Simulation summary

crystal & symmetry & case & method & remark & result \\
\hline
HgMgP$_{4}$Sn$_{2}$ & I$\bar{4}$, no. 82 & - & r2SCAN & - & a-axis lattice constant 5.913 Å; cell length c 11.54 Å \\
alpha-ferrous sulfate & - & - & r2SCAN & - & a-axis lattice constant 5.266 Å; lattice parameter b 7.984 Å; cell length c 6.578 Å \\
AgMnNaTe$_{2}$ & P3m1, no. 156 & As atom occupying a Te lattice site (AsTe) (next to 1 Ag and 3 Mn), 1 out of 12 & r2SCAN & not the ground state & a-axis lattice constant 4.522 Å; cell length c 7.686 Å; mean dopant-site bond length (CN = 4) 2.615 Å; per-atom volume change ΔV/V$_{0}$ -2.037 % \\
HfN$_{7}$TiZr$_{5}$ & Cm, no. 8 & B atom occupying a N lattice site (BN) (site 6 of 7), 1 out of 21 & r2SCAN & - & a-axis lattice constant 5.574 Å; lattice parameter b 3.219 Å; cell length c 18.44 Å; mean dopant-site bond length (CN = 6) 2.290 Å; per-atom volume change ΔV/V$_{0}$ 1.003 % \\